{"formula": "a single Mo adatom on W(110) with Pt in a quarter of its top layer", "xc": "transition-state theory on PBEsol with r2SCAN+rVV10's prefactor", "remark": "not checked against measurements; the added element's arrangement is assumed; the prefactor is assumed, and may be tenfold off", "per-path rate constant for adatom exchange with a surface atom at 25 °C [s⁻¹]": 9e-08, "per-path rate constant for adatom exchange with a surface atom at 100 °C [s⁻¹]": 0.00075, "per-path rate constant for adatom exchange with a surface atom at 250 °C [s⁻¹]": 22, "per-path rate constant for adatom exchange with a surface atom at 400 °C [s⁻¹]": 6600}
{"formula": "aqueous conversion of [Ga(CHN4)(H2O)5]²⁺ (octahedral, singlet, ligand bound by 1 ring N) to [Ga(CH2N4)(OH)(H2O)4]²⁺ (octahedral, singlet, ligand bound by 1 ring N, protonated at ring N)", "case": "balanced by liquid water; ligand, in any protonation state: tetrazolate", "xc": "ωB97M-V/SMD//B3LYP-D4 with no outer waters", "remark": "not checked against measurements", "standard-state Gibbs free energy change (25 °C) [kJ mol⁻¹]": -0.6}
{"formula": "CuAu-I ordered InGaAs2", "sg": "P-4m2", "case": "Ga on As's site, net spin 0 μB at charge 0 and 1 μB at charge -1", "xc": "r²SCAN", "remark": "one charge would lose its carrier to a band; such values missed their lab check", "reorganization energy in charge state 0, from the optimized geometry of charge state -1 [eV]": 0.14, "SHR in charge state 0, from the geometry of charge state -1": 15, "accepting-mode phonon energy ħΩ for charge state 0, along the 0/-1 configuration coordinate [meV]": 8, "reorganization energy in charge state -1, from the optimized geometry of charge state 0 [eV]": 0.19, "SHR in charge state -1, from the geometry of charge state 0": 19, "accepting-mode phonon energy ħΩ for charge state -1, along the 0/-1 configuration coordinate [meV]": 10}
{"formula": "twin boundary on (11-21) in WC-type TaN", "xc": "RPBE", "remark": "not checked against measurements", "grain-boundary energy, γGB [J/m^2]": 2.174}
{"formula": "gaseous ReF", "case": "name: rhenium monofluoride", "xc": "ωB97M-V//ωB97X-D3(BJ)", "remark": "a ground state's spin is unsure", "rhenium 6s content of the orbital vacated by vertical electron removal [%]": 83, "rhenium 5d content of the orbital vacated by vertical electron removal [%]": 15, "RMS radius of the orbital vacated by vertical ionization [angstrom]": 1.7}
{"formula": "free-standing Hf0.5Zr0.5O2 slab (parent phase: polar orthorhombic Pca21, orientation: (111), cation layers: 5)", "case": "[001] polar axis, Hf and Zr on alternating atomic planes, H2O adsorbed on both surfaces at 5 per 45 Å² each", "xc": "PBEsol on r2SCAN+rVV10 geometries", "remark": "not checked against measurements; some molecules are loosely bound and turn easily; sensitive to the arrangement of H", "ΔE_vac (P+ surface minus P− surface) [eV]": -2.41}
{"formula": "isolated neutral Te–Hg atom pair", "case": "best candidate found for the electronic ground state", "xc": "scalar-relativistic r2SCAN", "ε_HOMO(R = 0.9 Å) [eV]": -1.99, "ε_HOMO(R = 1 Å) [eV]": -3.00, "ε_HOMO(R = 1.1 Å) [eV]": -5.33, "ε_HOMO(R = 1.2 Å) [eV]": -6.88, "ε_HOMO(R = 1.3 Å) [eV]": -6.56, "ε_HOMO(R = 1.4 Å) [eV]": -6.29}
{"formula": "a C vacancy near the interface of SiO2 on the polar faces of 4H-SiC", "case": "1.3 Å into the 4H-SiC from interface 1, the Si face, (0001), of 4H-SiC against SiO2, at a site bonded to 4 Si", "xc": "r²SCAN", "remark": "one site in one model; includes a wider rearrangement of the stack; the same calculation in HSE06 missed its lab check", "position of the 0/-2 charge transition level relative to the valence-band maximum of 4H-SiC [eV]": 2.35}
{"formula": "sinoite (Si2N2O)", "case": "hydrogen interstitial adjacent to a nitrogen vacancy defect, charge +1, spin 1/2, about C1 symmetry, nucleus: O with 2 Si at 1.60 to 1.66 Å, 1.6 Å from the atom with the most spin", "xc": "PBEsol on HSE06 geometries", "remark": "this charge is never the stable one", "¹⁷O isotropic hyperfine coupling constant [MHz]": -51.3, "¹⁷O anisotropic HFCC A_aniso (A∥ = A_iso + 2A_aniso) [MHz]": -4.55, "¹⁷O CQ [MHz]": -5.21, "∫(ρ↑ − ρ↓) dV over the atom's Voronoi cell [electrons]": 0.035}
{"formula": "the gas-phase dissociative electron attachment e⁻ + LaCl2I → LaClI⁻ + Cl", "xc": "PBE0-D3(BJ)//ωB97X-D3(BJ)", "remark": "not checked against measurements", "0 K thermochemical limit for the reaction [eV]": 4.02}
{"formula": "amorphous In-Ga-Zn oxide (In:Ga:Zn = 2:2:1)", "case": "O atom (bonded to 2 In and 1 Ga at 1.79 to 2.24 Å), defect-free, quenched sample 3", "xc": "r²SCAN", "remark": "such values missed their lab check; a learned potential made the glass", "C_Q(¹⁷O) [MHz]": 5.08, "EFG tensor asymmetry": 0.32}
{"formula": "amorphous SiBCN with 8% H (modelled as Si28B24N54C8H10)", "case": "one triplet O2 molecule, at one cell's lowest site, centred 3 Å from the nearest atom of the undisturbed glass, closest contact O to H 2.60 Å", "xc": "r2SCAN on r2SCAN+rVV10 geometries", "remark": "not checked against measurements; the glass is a bond-switching model; the search can miss sites where the gas takes an electron or reacts", "binding energy of the dissolved species in the host (free gas as zero, negative if bound) [eV]": -0.12}
{"formula": "surface reaction HCl(ads) → Cl(ads) + H(ads) on tetragonal MoSi2(112) (Si-terminated, F precoverage 9.7 nm⁻²)", "case": "supercell area of 1.24 nm²", "xc": "r2SCAN+rVV10//rev-vdW-DF2", "remark": "the same calculation in rev-vdW-DF2 missed its lab check on clean surfaces' barriers; the surface itself rearranges; the layer rearranges into a higher form than its reference, and a lower one may exist; may include a further rebuilding of the surface", "reverse barrier referenced to the products adsorbed separately [eV]": 1.18}
{"formula": "bare RuAl (110) substrate", "case": "surface Ru atom (bonded to 6 Al and 4 Ru, and to Si and Cl of the adsorbate; 0.2 Å above the adsorbate-free surface's top heavy atom) beside reacted SiMe3Cl (split into C2H6Si (on Ru), CH3 (on Ru) and Cl (on Al and Ru)), adsorbate coverage of 1.00 per nm²", "xc": "r2SCAN on r2SCAN+rVV10 geometries", "remark": "other products may be lower", "ground-state Bader charge of Ru [e]": -1.61, "q_Bader(Ru) with the core hole (hole charge included) [e]": -1.47}
{"formula": "Al", "sg": "Fm-3m, no. 225", "case": "W_Al at the (111) intrinsic stacking fault, with respect to the same site in the bulk", "xc": "RPBE on rescaled r2SCAN geometries (VASP)", "remark": "not checked against measurements; a relaxation didn't converge; the reference site may not be converged", "segregation energy in a hexagonally stacked layer 1.2 Å from the fault centre [eV]": 0.026, "E_seg (cubic stacking, 3.5 Å from the fault midplane) [eV]": 0.111, "E_seg (cubic stacking, 5.8 Å from the fault midplane) [eV]": -0.067}
{"formula": "NiI2 on the (111) surface of nickel", "xc": "optB88-vdW//rev-vdW-DF2", "remark": "the same calculation in rev-vdW-DF2 missed its lab check", "adsorption energy, with more negative values meaning stronger binding [eV]": -4.03, "formation energy referenced to solid Ni and gas-phase HI and H2 [eV]": -3.30}
{"formula": "Ga-As bond breaking by acid hydrolysis (H3O⁺, aqueous) in the Ga(OH)2(H2O)-AsH2 cluster model of GaAs", "case": "1 further explicit water, etchant at 1 mol/L, hydrolysis", "xc": "ωB97M-V/SMD//B3LYP-D4", "remark": "this method missed its lab check; the metal has fewer neighbors than in many solids, so may react far more easily than its film; the metal may hold too few waters; with so few waters the separated reactants lie too high, so the etchant seems too reactive; ωB97M-V's barriers on metals are below measured ones", "maximum Gibbs energy rise from the reactants or any minimum to a later transition state at 25 °C [kJ mol⁻¹]": 73.1, "log10 of the pseudo-first-order Eyring rate constant per bond in s⁻¹ at 25 °C and 1 mol/L etchant": 0.0}
{"formula": "Ti5Si3", "sg": "P63/mcm", "case": "Si vacancy", "xc": "RPBE", "remark": "the same calculation in r2SCAN missed its lab check on diffusion in compounds; a lower path may exist", "migration barrier in the basal plane [eV]": 3.86, "activation energy for diffusion in the basal plane (formation + migration), stoichiometric crystal at 300 °C [eV]": 5.84}
{"formula": "TiSi2O6 in the amorphous state", "case": "reaction Ti-O + H2O → Ti-OH + H-O of one molecule with one Ti-O bond, scission of one typical 1.81 Å bond, first shell of attacked Ti: 4 O, of departing O: 1 Si + 1 Ti, O-centered angle involving this bond 155°", "xc": "r2SCAN+rVV10", "remark": "barely checked against measurements; a learned potential made the glass; probably about 0.2 eV too low, to judge by coupled cluster on molecules; the search is unsure in glasses with a metal; the attacked bond doesn't fully break", "transition-state energy relative to the gas-phase molecule and pristine glass [eV]": 0.26}
{"formula": "the reaction RhF2* + H* → RhF* + HF* on Si-terminated MnP-type RhSi(011) (axes b < a < c)", "xc": "harmonic transition-state theory on rev-vdW-DF2", "remark": "this method missed its lab check on barriers; a bond is so stretched that an adsorbate may be little more than its pieces; the saddle is only one stage's, and another may be higher; DFT didn't follow the whole path; a reactant or product has no intact minimum", "lg(k_rev/s⁻¹) at 300 °C, site-normalised, unit coverages": 9.4}
{"formula": "HfF4(100)", "case": "ligand transfer F* + TiCl4 → Cl* + TiFCl3, which hands Cl to a top Hf atom (originally bonded to 6 F), 1.52 nm² cell", "xc": "r2SCAN+rVV10", "remark": "the saddle may be that of another motion", "interatomic Cl-Hf distance in the activated complex (bond made by the reaction) [angstrom]": 2.33, "interatomic Ti-F distance in the activated complex (bond made by the reaction) [angstrom]": 1.91, "r(Ti-Cl) at the TS, bond broken [angstrom]": 3.82, "r(F-Hf) at the TS, bond broken [angstrom]": 2.18, "lower-bound estimate of the imaginary harmonic frequency at the transition state [1/cm]": 64}
{"formula": "hydroxylated anatase TiO2(001) surface (4.7 terminal OH/nm²)", "case": "surface O atom (bonded to Ti, and to Ti of the adsorbate; 0.2 Å below the adsorbate-free surface's top heavy atom) beside the adsorbed product of the step O-H* + Ti(OiPr)4 → O-Ti(OiPr)3* + iPrOH, adsorbate coverage of 0.78 per nm²", "xc": "r2SCAN on r2SCAN+rVV10 geometries", "remark": "the real surface's full reconstruction is left out; the product may have lower forms", "ground-state Bader charge of O [e]": -1.08, "q_Bader(O) with the core hole (hole charge included) [e]": -0.69}
{"formula": "a-In–Ga–Zn–O with cation ratio In:Ga:Zn = 1:2:1", "case": "O atom (bonded to 2 In and 1 Ga; 3.71 Å from the defect) at interstitial H (charge +1; as a hydroxyl; nearest metals In at 2.7 Å, Ga at 2.9 Å, In at 2.9 Å, Ga at 3.2 Å and Ga at 3.3 Å)", "xc": "r²SCAN", "remark": "such values missed their lab check; a learned potential made the glass; includes a lasting rearrangement of the glass", "C_Q(¹⁷O) [MHz]": 3.66, "EFG tensor asymmetry": 0.87}
{"formula": "clean (0001) surface of ruthenium", "case": "reaction RuCp2 → C10H9Ru* + H* (by C-H scission; RuCp2 = bis(cyclopentadienyl)ruthenium) at a full inhibitor layer of butanethiol (bound by BuSH → C4H9S* + ½ H2; 5.7 per nm²), less one molecule per cell,, surface cell area 1.57 nm²", "xc": "r2SCAN+rVV10", "remark": "an unconfirmed saddle", "Bader partial charge on the reacting Ru atom in the transition-state structure [e]": 0.12, "Bader partial charge on the reacting C atom in the transition-state structure [e]": -0.22, "Bader partial charge on the reacting H atom in the transition-state structure [e]": -0.03}
{"formula": "F-terminated β-Ga2O3(010) (11.6 F/nm²)", "case": "reaction GaBr* + F* + SiBr4(g) → GaBr2* + SiFBr3(g) at a top Ga atom (originally bonded to 3 F and 2 O), 1.37 nm² supercell", "xc": "rev-vdW-DF2//r2SCAN+rVV10", "remark": "not checked against measurements; a state may be metastable; the surface is metastable, as it has a lower form", "ligand uptake energy (negative = exothermic) [eV]": -0.53}
{"formula": "GaN", "sg": "P63mc", "case": "Mn on Ga's site at the threading screw (c-type) dislocation, Burgers vector [0001], line along [0001], lowest core structure found, one defect per 10.4 Å of line", "xc": "r²SCAN", "remark": "this method missed its lab check in Si", "Eb to the dislocation (Eb > 0 attractive), EF at midgap, q_core = +1, q_bulk = 0 [eV]": 1.93, "binding energy to the dislocation in charge state +1 (positive = attractive) [eV]": 2.31, "binding energy to the dislocation in charge state 0 (positive = attractive) [eV]": 1.56, "binding energy to the dislocation in charge state -1 (positive = attractive) [eV]": 1.09}
{"formula": "OH-terminated amorphous Al2O3 (7.2 OH nm⁻²)", "case": "full inhibitor layer of (dimethylamino)dimethyl(octyl)silane (bound by SiMe2(nOct)(NMe2) + H* → SiC10H23* + C2H7N), 1.11 nm² periodic slab, molecular surface concentration 2.7 nm⁻²", "xc": "r2SCAN+rVV10", "remark": "one patch of a glass that a learned potential made; the slab has a lower form", "average length of the Si–O bonds anchoring the molecules to the surface [angstrom]": 1.63, "average Bader charge on each molecule's largest adsorbed fragment [e]": 0.83, "change in surface dipole moment per simulation cell from the uninhibited surface (positive when its positive end faces outward) [e Å]": -0.02}
{"formula": "aqueous cleavage of the Sb-O bond of Sb(OH)2-OSb(OH)2 (a cluster model of the native oxide of a III-V compound of Sb) by acid hydrolysis with H3O⁺", "case": "associative pathway, 3 additional explicit waters, etchant concentration 1 mol/L", "xc": "r2SCAN-D4/SMD//B3LYP-D4", "remark": "this method missed its lab check; the change with temperature is unreliable; probably too high, as the hydronium must stay beside the bond", "log10 of the pseudo-first-order Eyring rate constant per bond in s⁻¹ at 80 °C and 1 mol/L etchant": 9.1, "log10 of the pseudo-first-order Eyring rate constant per bond in s⁻¹ at 160 °C and 1 mol/L etchant": 7.8}
{"formula": "a-InZnO (In:Zn = 2:1)", "case": "O atom (bonded to 2 In and 1 Zn; 3.70 Å from the defect) at an O vacancy holding one H (charge -1; as H on metal; the missing O was bonded to 3 In; nearest metals In at 2.0 Å, In at 2.0 Å, In at 2.2 Å, In at 3.3 Å and In at 3.8 Å)", "xc": "r²SCAN", "remark": "such values missed their lab check; a learned potential made the glass; the structure isn't a minimum in HSE06; it may ionize in a larger cell; metals trap two of the electrons, and in HSE06 such forms are almost never as stable as charge +1; includes a lasting rearrangement of the glass", "C_Q(¹⁷O) [MHz]": 4.90, "EFG tensor asymmetry": 0.50}
{"formula": "amorphous SiO2 with 4.1 OH per nm², carrying the product of O-H* + Mo(PhEt)2 → O-Mo(PhEt)(PhEt·H)*", "case": "reaction Mo(PhEt)(PhEt·H)* + H2 → Mo(PhEt·H)(H2)* + PhEt (with the co-reactant's H-H bond parted), at a gas pressure of 10 Pa, in a 1.45 nm² simulation cell", "xc": "transition-state theory on optB88-vdW//r2SCAN+rVV10", "remark": "not checked against measurements; a lower path may exist; one patch of a glass that a learned potential made; the precursor's own reaction is doubtful; the slab has a lower form; with estimated vibrations", "common logarithm of the forward reaction rate coefficient (per second, from the adsorbed state) at 250 °C": 0.5}
{"formula": "unsupported (110) nanosheet comprising 7 cationic layers of c-ZrO2 (Fm-3m)", "case": "adsorbate-free, no symmetry breaking allowed", "xc": "r2SCAN+rVV10", "remark": "not checked against measurements; keeps its phase only while its symmetry is held", "mean bond distance from surface O to its 3 nearest-neighbor cations [angstrom]": 2.16, "mean Bader charge of 3-coordinate oxygen at the surface [e]": -1.32}
{"formula": "clean (111) surface of copper", "case": "reaction RuCp2 → C10H9Ru* + H* (by C-H scission; RuCp2 = bis(cyclopentadienyl)ruthenium) at a full inhibitor layer of aniline (bound by aniline → C6H6N* + ½ H2; 5.4 per nm²), at a gas pressure of 10 Pa, in a 1.48 nm² simulation cell", "xc": "transition-state theory on r2SCAN+rVV10", "remark": "not checked against measurements; a surface atom is drawn up, over an unknown barrier; from a constrained structure, not a true saddle; with estimated vibrations", "activation energy for reaction out of the adsorbed state from the Arrhenius equation at 250 °C [eV]": 3.34, "log10 of the forward prefactor in s⁻¹ at 250 °C, with the adsorbed state as the initial state": 12.7, "common logarithm of the forward reaction rate coefficient (per second, from the adsorbed state) at 250 °C": -19.4, "log10 of the reaction probability per surface collision at 250 °C": -32.4}